{"formula": "SnGeSe4", "sg": "I-4", "case": "3 + 3 superlattice", "xc": "r²SCAN", "volume [Å³ per atom]": 30.3}
{"formula": "CrFeIr6", "sg": "P4/mmm", "case": "1 + 1 superlattice", "xc": "r2SCAN+SOC", "net magnetic moment [μB per atom]": 0.57}
{"formula": "MnRhZn2", "sg": "P4/mmm", "xc": "GGA-PBEsol", "net magnetic moment [μB per atom]": 0.99}
{"formula": "NbO8TaY2", "sg": "P2/c", "case": "superlattice period 2 + 2", "xc": "WC", "calculated band gap [eV]": 3.72}